Calculated properties

RPBE//rev-vdW-DF2 predicts that the elementary step C<sub>2</sub>H<sub>5</sub>* + * → CH<sub>3</sub>CH* + H* on Ir(111) has a transition-state energy relative to the adsorbed reactant of 0.45 eV. scalar-relativistic LDA predicts that a single gas-phase pair of neutral Sc and La atoms (lowest state found, head-on (180° c.m. scattering), c.m. energies) (remark: not checked against measurements) has a r<sub>min</sub>(E = 1000 eV) of 0.607 Å and a r<sub>min</sub>(E = 3000 eV) of 0.4275 Å.